When cyclo[CH(CH(CH3)2)CH2CH2CH(CH3)CH2CH2] adsorbed on Ru(0001) is calculated with r2SCAN+rVV10//rev-vdW-DF2 (remark: the same calculation in rev-vdW-DF2 missed its lab check on binding energies), the harmonic free energy of adsorption at 10 Pa and 200 °C is -0.20 eV, the harmonic free energy of adsorption at 10 Pa and 300 °C is 0.07 eV and the harmonic free energy of adsorption at 10 Pa and 400 °C is 0.33 eV. Experiment gives AuHf (P4/nmm) a = 3.46 Å (TiCu type (B11)). We ran RPBE on tetragonal AuHf (P4/nmm) and found that its unit cell dimension a is 3.538 Å and its c lattice constant is 6.432 Å. When Si adsorbed on Ta(110) (Si at 1.6 at./nm², strongest binding site) is calculated with rev-vdW-DF2, the vertical offset of Si above the highest atoms of the clean substrate is 1.65 Å, the shortest d(Si–Ta) is 2.48 Å and the Si Bader charge is -0.66 e. When B11 AgZr (r2SCAN-relaxed structure) is calculated with HSE06 + Boltzmann transport with a constant relaxation time (remark: the same calculation in r2SCAN missed its lab check on Hall coefficients for a constant mean free path; a component's sign depends on the scattering that is assumed), the low-field Hall coefficient R$_{0}$ for H ∥ a at T = 295 K is 0.377 ×10⁻¹⁰ m³/C, the ordinary Hall coefficient R$_{0}$ in the low-field limit (T = 295 K, H ∥ c, negative for electrons) is 1.10 ×10⁻¹⁰ m³/C and the ordinary R$_{H}$ at 295 K (low-field limit, directional average, negative if electron-like) is 0.618 ×10⁻¹⁰ m³/C. We ran rev-vdW-DF2 on Al(CH$_{3}$) on the (110) surface of tungsten and found that its net adsorbate charge (Bader partitioning of the electron density) is 0.72 e, its change in work function due to adsorption of one adsorbate per 1.14 nm² is -0.14 eV and its upper end of the adsorbate's harmonic vibrational spectrum is 3020 1/cm. We ran r2SCAN+rVV10 on the ligand transfer F* + AlCl(CH3)2 → CH3* + AlFCl(CH3), which hands CH3 to a top Sn atom (originally bonded to 5 O and 1 F) on fluorinated rutile SnO$_{2}$(110) (9.3 F/nm²) (lateral cell area of 1.29 nm²) (remark: this method missed its lab check on barriers; a barrierless path may exist; a higher saddle may lie on the way; a lower path may exist; much of the barrier may be the way back from a partly reacted state; other bonds change too; sensitive to the slab's thickness; the path was followed in a higher electronic state) and found that its energy of the TS referenced to the separated reactants is -0.27 eV and its reverse activation barrier relative to the adsorbed products is 1.63 eV. We ran ωB97M-V//ωB97X-D3(BJ) on the gas-phase dissociative electron attachment e⁻ + SiF(NMe2)2 → SiF(NMe2) + NMe2⁻ (remark: not checked against measurements) and found that its thermodynamic energy threshold E$_{thr}$ at 0 K is 1.26 eV. When the removal of one surface atom as SiF4(g) on 4H-SiC(0001), with one H on each top Si atom, after replacing 9.2 H per nm² by F (lateral cell area of 0.98 nm²) is calculated with r2SCAN+rVV10 (remark: not checked against measurements; a rebuilt layer, which a real surface needn't reach; an upper bound; on the hexagonally stacked one of this polytype's two terraces), the ΔE$_{removal}$ at the most favorable site found, with any ligands drawn from the surface is 9.17 eV. We ran transition-state theory on rev-vdW-DF2//r2SCAN+rVV10 on RuO4 adsorbed on a full inhibitor layer of butylphosphonic acid (bound by BuPO3H2 + OH* → PC4H10O3* + H2O; 0.7 per nm²) on methylated amorphous SiO2 (a model of SiOCH), with 2.8 Si-CH3 and 1.4 OH per nm² (1.45 nm² cell) (remark: not checked against measurements; one patch of a glass that a learned potential made; the slab may have a lower form; with estimated vibrations) and found that its log10 of the rate coefficient for molecular desorption in s⁻¹ at 150 °C is 12.9. When the reaction Si-H* + AlMe2Cl → Si-AlMeCl* + CH4 (ligand exchange on a hydrogen-ended surface) on Si(100)-(2×1), with one H on each dimer atom (1.18 nm² cell) is calculated with transition-state theory on HSE06-D3(BJ)//r2SCAN+rVV10 (remark: not checked against measurements), the log10 of the rate constant (s⁻¹) for reaction from the adsorbed state at 300 °C is 1.9 and the log10 of the rate constant (s⁻¹) for reaction from the adsorbed state at 400 °C is 3.4. When an In atom (neighbours O at 2.08, 2.09, 2.11, 2.16 and 2.17 Å; nearest metal Ga at 3.10 Å; 4.34 Å from the defect) at an O vacancy (charge +1; the missing O was bonded to 2 In and 1 Ga; nearest metals Ga at 1.8 Å, In at 2.5 Å, In at 2.5 Å, Zn at 2.9 Å and Ga at 3.0 Å) in amorphous multicomponent oxide with In, Ga and Zn cations in a mole ratio of 2:3:1 is calculated with r2SCAN meta-GGA (remark: not checked against measurements; a learned potential made the glass; it may ionize in a larger cell; this method's Ga and In couplings were 30 to 70% too small in two measured radicals; the isotropic part lacks core polarization; this form is never the stable one in HSE06), the Fermi contact term for ¹¹⁵In is 129 MHz, the smallest-magnitude principal value of the ¹¹⁵In hyperfine tensor is 127 MHz, the middle eigenvalue of the In-115 hyperfine matrix (ordered by magnitude) is 127 MHz and the principal hyperfine parameter A$_{ii}$ of ¹¹⁵In (largest in magnitude) is 132 MHz. When a free-standing (011) slab of nonpolar orthorhombic (Pbcn) ZrO$_{2}$ with 5 cation layers (indices in the a, b, c = 5.0, 5.6, 5.2 Å setting, adsorbate-free) is calculated with HSE06 on r2SCAN+rVV10 geometries (remark: not checked against measurements; the Pbcn crystal isn't quite a minimum; it may have no barrier to the lower form; only metastable), the E$_{surf}$ (mean of both faces) is 1.59 J/m2, the E − E(bulk monoclinic P21/c) is 873.4 meV per cation and the vacuum-level difference ΔE$_{vac}$ between the two sides (absolute value) is 0.00 eV.